Computed values

Q: What does PBEsol + Landauer transport give for the Ir2Si-terminated MnP-type IrSi(101) / 7 atomic planes of N-terminated rock-salt TiN(111) / Ir2Si-terminated MnP-type IrSi(101) junction (listed from the bottom up, matched at 4:14:4 surface cells, strained by up to 1.5%, each crystal's close-packed rows turned from the last one's by 9° then 9°, the two leads aligned) (remark: the same calculation in r2SCAN missed its lab check on sharp joins of pure metals; an idealized interface; may not be converged)?
A: The specific resistance is 10.5 fΩ m², the mean electron reflection probability is 73.1 % and the Landauer conductance per area is 0.06992 ×10¹⁵ S/m².

Q: What does PBEsol give for diffusion of Ti-site Zn via Ti vacancies in C54 Si₂Ti [Fddd] (path: the lowest for long-range travel along one line) (remark: a rival form or path lies close; not checked against measurements)?
A: The migration barrier at a hydrostatic volume change of -1.5% is 3.989 eV, the migration barrier at a hydrostatic volume change of +1.5% is 3.711 eV, the migration barrier at -2% biaxial strain in the (001) plane is 4.094 eV, the migration barrier at +2% biaxial strain in the (001) plane is 3.561 eV, the migration barrier at -1% strain under uniaxial stress along [100] is 3.870 eV and the migration barrier at +1% strain under uniaxial stress along [100] is 3.820 eV.

Q: What does PBEsol ΔSCF on r2SCAN+rVV10 geometries give for an N atom (in Cl3H3MoN2; bonded to 2 H and N; donating an H bond to O) of the adsorbed product of the step O-MoCl4* + N2H4 → O-MoCl3(NHNH2)* + HCl (earlier: MoCl5 binds at O-H and loses Cl as HCl) on α-cristobalite SiO2(101) with 4.9 single silanols per nm² (coverage 0.61 per nm²) (remark: its lab check passed, but had no case like this; the product may have lower forms)?
A: The core-level N 1s binding energy (from the vacuum level of the adsorbate-free surface, calibrated to one measured line) is 405.78 eV.

Q: What does HSE06 (relaxed in HSE06) give for a substitutional nitrogen impurity (N_O) in amorphous In-Ga-Zn-O of composition In:Ga:Zn = 10:1:1 (at an O site originally bonded to In at 2.11 Å, In at 2.18 Å, In at 2.20 Å, In at 2.44 Å) (remark: a learned potential made the glass; not checked against measurements, and a related check on crystals missed; one site in one model)?
A: The reaction energy of filling the O vacancy (negative if favourable) (from ½N2, charge 0 when empty and -1 when filled, Fermi level at the conduction band minimum) is 1.02 eV.

Task: estimate the B2GP-PLYP-D3(BJ)//ωB97X-D3(BJ) result for the dissociative (e,2e) reaction of gas-phase Ti(SiH₃)Cl₃ leading to atomic Cl and rearranged Ti(SiH₃)Cl₂⁺ (remark: not checked against measurements).
Answer: thermochemical threshold energy at 0 K 12.18 eV

Task: estimate the transition-state theory on rev-vdW-DF2//r2SCAN+rVV10 result for tetrakis(dimethylamido)hafnium adsorbed on a full inhibitor layer of acetic acid (bound by AcOH → C2H3O2* + ½ H2; 7.6 per nm²), less one molecule per cell, on clean Ru(0001) surface (1.57 nm² cell, gas at 10 Pa) (remark: not checked against measurements; with estimated vibrations).
Answer: log10 of the equilibrium fractional coverage by the intact molecule, ignoring reactions (250 °C) -11.2

Q: What does r2SCAN+rVV10 give for the reaction Hf* + F* + SiH4(g) → HfH* + SiH3F(g) at the added Hf atom (originally bonded to 6 F) on HfF₄(100) with one added HfF₄ unit (1.52 nm² cell) (remark: not checked against measurements)?
A: The reaction energy of the ligand's uptake is 0.85 eV.

Q: What does DD-PBE0 give for a substitutional chlorine impurity (Cl_O) in amorphous In-Ga-Zn-O of composition In:Ga:Zn = 3:1:1 (at an O site originally bonded to In at 2.06 Å, In at 2.06 Å, In at 2.17 Å) (remark: a learned potential made the glass; not checked against measurements; one site in one model)?
A: The reaction energy of filling the O vacancy (negative if favourable) (from ½Cl2, charge 0 when empty and +1 when filled, Fermi level at the conduction band minimum) is -1.31 eV and the reaction energy of filling the O vacancy (negative if favourable) (from ½Cl2, charge +2 when empty and +1 when filled, Fermi level at the conduction band minimum) is -2.53 eV.

Task: estimate the r2SCAN result for As on Si's site in β-Si3N4 [P63/m].
Answer: Bader charge of the As atom (defect charge +1) 2.45 e, Bader charge of the As atom (defect charge -1) 1.48 e and Bader charge of the As atom (defect charge -3) 0.39 e

Q: What does PBEsol give for columnar-ordered Mg-substituted wurtzite ZnO (Mg on 25% of cation sites, filled columns parallel to the c axis) (stress-free, Zn36Mg12O48 cell, uniform polarization reversal through the layered hexagonal structure)?
A: The spontaneous polarization (half the charge switched along c) is 83.5 μC/cm².

Task: estimate the transition-state theory on rev-vdW-DF2//r2SCAN+rVV10 result for the reaction H2 → H* + H* on bare Rh(111) (0.99 nm² cell, gas at 10 Pa) (remark: r2SCAN+rVV10 missed its lab check on barriers; its electronic state is in doubt; no saddle was found; r2SCAN+rVV10's magnetism here may be an artefact).
Answer: log10 of the reaction probability per collision (250 °C) 0.0

Q: What does HSE06-D3(BJ)//r2SCAN+rVV10 give for the etch step (*Ge)SiF3 + HF(g) → *GeH + SiF4(g) (HF breaking the last Si-Ge back bond; once the site has reacted with 2 F2; Ge in place of two of the site's Si neighbours) on Si(100)(2×1)-F, one F atop each dimer atom (1.18 nm² cell) (remark: not checked against measurements; other bonds change too)?
A: The reaction energy (from the separated reactants to the separated products) is -1.15 eV, the reaction energy (from the separated reactants to the adsorbed products, before desorption) is -1.52 eV and the desorption energy of the gaseous product is 0.36 eV.